First-principles data

At the TM level, the (110) surface of PbSe2 (Pa-3) (5.1 Å film) (remark: doubtful: it includes the strain energy of another functional's geometry) shows a surface energy of 0.29 J/m2.
At the AM05 level, neutral zinc on the ruthenium site (Zn_Ru) in ZnRuSc4 (P4/mmm) (24-atom cell) shows a calculated gap between filled and empty levels of 0.000 eV.
According to PBEsol, the (100) surface of FeNi5Ga2 (I4/mmm) (9.2 Å film) has a surface energy of 1.99 J/m2.
According to HSE12, the (101) CaRbCl3 surface (P4/mbm) (8.7 Å film) has a calculated smallest direct gap of 6.475 eV.
At the vdW-DF3-opt1 level, the (100) Al4Ag5 surface (I4/mmm) (8.7 Å film) shows a density of states within about 0.2 eV of the Fermi level of 0.344 states/eV per atom.
At the PBEsol level, a (100)-oriented slab of Al3Ag5 (about 9 Å thick ({103} on the underlying tetragonal axes), with Cu for the outermost Ag) shows a density of states within about 0.2 eV of the Fermi level of 0.325 states/eV per atom.
At the rev-vdW-DF2 level, Mo3TiS5Se3 (P3m1) shows a density of states within about 0.4 eV of the Fermi level of 0.166 states/eV per atom.
At the r2SCAN+rVV10 level, copper substituting for silver (Cu_Ag) (8-fold site) in ZnAg4Sr (P-6m2) (1 in 24) shows a density of states within about 0.4 eV of the Fermi level of 0.381 states/eV per atom.
According to PBEsol, the (110) GaZnPdRu surface (F-43m) (6.4 Å film) has a work function of 4.88 eV.
According to PBEsol+DMFT, a neutral chromium vacancy (V_Cr) (4-fold site) in Cr6MgP4 (P-6m2) (33-atom cell) has a largest lasting moment of a d shell in the paramagnet of 0.624 μB and a largest instantaneous moment of a d shell of 2.062 μB.
According to LDA, lithium substituting for zinc (Li_Zn) (site 1 of 5) in Zn5MgSSe5 (Cm) (1 in 15) has a calculated widest gap near the Fermi level of 1.411 eV and a calculated gap between filled and empty levels of 0.000 eV.
At the PBEsol level, the (010) Al3Ga3Sb2PAs3 surface (Cm) (18.4 Å film) shows an ionization energy of 4.92 eV.
At the LDA level, a (100)-oriented slab of CuPd2Fe (about 8 Å thick ({110} on the underlying tetragonal axes), with Ag for the outermost Cu) shows a density of states within about 0.2 eV of the Fermi level of 0.832 states/eV per atom, a spin polarisation near the Fermi level of -63.55 % and a largest spin moment on one atom of 3.184 μB.
At the LDA level, the (001) InCaSrN surface (Cmcm) (9.9 Å film) shows a density of states within about 0.2 eV of the Fermi level of 0.505 states/eV per atom.
According to HSE06, a neutral titanium vacancy (V_Ti) in RuTi2B2 (P4/mbm) (30-atom cell) has a density of states within about 0.4 eV of the Fermi level of 0.227 states/eV per atom.
According to MS-PBEl, phosphorus substituting for oxygen (P_O) (site 2 of 3) in ordered Cd0.75Zn0.25O (Pmn21) (1 in 16) has a calculated gap between filled and empty levels of 0.000 eV.
According to HSE06, the (110) Zn4AuPd3 surface (P4/mmm) (8.2 Å film) has a calculated band gap of 0.00 eV.
According to PBEsol, the (110) surface of WO2 (Fm-3m) (6.9 Å film) has a surface energy of 1.04 J/m2.
According to optB88-vdW, GaNiF6 (R-3) has a density of states within about 0.4 eV of the Fermi level of 0.329 states/eV per atom, a spin polarisation near the Fermi level of 93.72 % and a largest spin moment on one atom of 0.803 μB.
According to MACE-MPA-0 (machine-learned potential), the (010) ScAsTe surface (Pnma) (5.8 Å film) has a surface energy of 0.77 J/m2.
At the vdW-DF2 level, a neutral magnesium vacancy (V_Mg) (14-fold site) in AlSc4Mg3 (P4/mmm) (32-atom cell) shows a density of states within about 0.4 eV of the Fermi level of 1.083 states/eV per atom.
According to r2SCAN+rVV10+SOC, Pd2RuO6 (P-31m) has a net magnetic moment of 0.22 μB/atom.
According to PBEsol, ilmenite-type MnNaCl3 has a largest spin moment on one atom of 4.426 μB, a magnetocrystalline anisotropy (positive for an easy axis) of 0.004 meV/atom, a magnetocrystalline anisotropy per volume (positive for an easy axis) of 0.027 MJ/m³ and an orbital moment of the most magnetic element of 0.003 μB.
At the HISS level, the (110) Ni4Pd surface (I4/mmm) (9.0 Å film) (remark: doubtful: the cells may be in different spin or electronic states, so their differences needn't come from the stated change) shows a density of states within about 0.2 eV of the Fermi level of 0.163 states/eV per atom, a spin polarisation near the Fermi level of 5.48 % and a largest spin moment on one atom of 1.028 μB.
At the r2SCAN level, V substituting for Co in MnCo2Sn (Fm-3m) (1 in 16) (remark: doubtful) shows a lattice constant a of 5.978 Å, a mean distance from the doped site to its 8 nearest neighbours of 2.638 Å and a change in volume per atom of 1.394 %.
According to MACE-MPA-0 (machine-learned potential), MnZnF4 (P21/c) (remark: not the ground state) has a shear modulus (Hill average) of 31.42 GPa, a Young's modulus (Hill average) of 84.34 GPa, a Poisson's ratio (Hill average) of 0.342, a longitudinal speed of sound in a polycrystal of 5.642 km/s, a transverse speed of sound in a polycrystal of 2.763 km/s and an elastic Debye temperature of 390.9 K.
According to PBEsol, vanadium substituting for germanium in orthorhombic MgGeN2 (1 in 8) has a net spin moment of the cell of 1 μB and a largest spin moment on one atom of 0.734 μB.
At the PBEsol level, lithium substituting for copper (Li_Cu) (next to 3 Cu and 3 Si) in ordered CaCu2Si0.5Ge0.5 (P-3m1) (1 in 16) shows a density of states within about 0.4 eV of the Fermi level of 0.384 states/eV per atom.
At the PBEsol level, the (110) AlZr4 surface (I4/m) (5.0 Å film) shows a density of states within about 0.2 eV of the Fermi level of 1.399 states/eV per atom.
At the PBEsol level, cobalt substituting for magnesium (Co_Mg) in wurtzite MgSe (P63mc) (1 in 24) shows a calculated widest gap near the Fermi level of 0.941 eV and a calculated gap between filled and empty levels of 0.941 eV. In the lab, undoped MgSe (zinc blende, F-43m) shows a band gap of 4.05 eV (300 K).
At the HSE06 level, In3Sc2 (P4/m) (remark: doubtful: it includes the strain energy of another functional's geometry) shows a formation energy of -0.46 eV/atom.
According to HSE06+D3, a sheet of Sb6Se2Te7 (Cm) (1 layer) (remark: doubtful) has an ionization energy of 5.19 eV.